DFT results

Al$_7$PAs$_6$ (No. 160); DFT-r2SCAN; cell parameter a 3.993 angstrom; unit cell dimension c 68.46 angstrom; mass density 3.527 g/cm^3; nearest-neighbor distance averaged over all atoms 2.437 angstrom; minimum distance from Al to its nearest neighbors 2.373 angstrom; distance from aluminum to the furthest atom in its first coordination sphere 2.458 angstrom
Sc$_4$O$_3$ (No. 139); MACE-MPA-0 (machine-learned potential); polycrystalline shear modulus in the Voigt-Reuss-Hill approximation 91.10 GPa; modulus of elasticity (Hill average) 230.1 GPa; elastic constant C$_{11}$ 258.8 GPa; elastic constant C$_{12}$ 116.7 GPa; elastic constant C$_{13}$ 114.4 GPa; elastic constant C$_{33}$ 248.5 GPa
IrPt$_2$Si$_4$ (No. 12); DFT-PBEsol; DOS near E$_F$ (about ±0.2 eV) 0.249 states/eV per atom
GaAlBSb$_3$ (No. 8); MS0; conduction-band effective mass 0.22 m_e
CuGa2Te4 (I-42m), started as Fmm2; DFT-PBEsol (remark: without LO-TO splitting); maximum zone-center phonon frequency (no LO-TO splitting) 227 cm-1
CAuClSe (No. 63), -1.5% biaxial strain in the (010) plane, other dimensions held; HSE06+D3; nearest-neighbor distance averaged over all atoms 1.856 angstrom; minimum distance from Au to its nearest neighbors 1.883 angstrom; distance from gold to the furthest atom in its first coordination sphere 1.883 angstrom
CuAlS$_2$ (No. 84); DFT (LDA) (remark: doubtful: it includes the strain energy of another functional's geometry); formation energy from the elements -0.7 eV/atom
MgAs$_4$Se$_8$ (No. 12); r²SCAN+D3(BJ); mass density 4.979 g/cm^3; nearest-neighbor distance averaged over all atoms 2.488 angstrom; cell parameter a 13.30 angstrom; unit cell dimension b 7.305 angstrom; unit cell dimension c 8.466 angstrom; β angle of the conventional unit cell 129.2 degrees
ordered Li$_2$TlAlSe$_{1.5}$S$_{2.5}$ (No. 1); DFT-PBEsol; volume per atom 23 Å³ per atom
Fe$_3$Co$_4$Pd (No. 6); PET-OMat-S (machine-learned potential); lowest optical-branch frequency at the BZ center (negative for an imaginary mode) 80.31 cm-1
TiWPtCu (No. 6); DFT (LDA); DOS near E$_F$ (about ±0.2 eV) 0.681 states/eV per atom
CrSO$_6$ (No. 123); LAK; DOS near E$_F$ (about ±0.2 eV) 0.294 states/eV per atom; spin polarisation near the Fermi level 1.48 %; largest atomic spin magnetic moment 1.564 μB
LiNCO (No. 160); PET-MAD-S 1.6 (machine-learned potential) (remark: without LO-TO splitting); maximum zone-center phonon frequency (no LO-TO splitting) 2275 cm-1
C18H12N4 (P-1), +1.5% biaxial strain in the (001) plane; HSE06+D3 (remark: doubtful); hole effective mass (harmonic mean over directions) 1.042 m_e
cooperite (PtS), -1.5% biaxial strain in the (001) plane; rSCAN; conduction-band effective mass 1.08 m_e
GeSi$_8$C (No. 160), -3% uniaxial strain along [11-20]; DFT-r2SCAN; strain averaged over the two transverse directions 0.683 %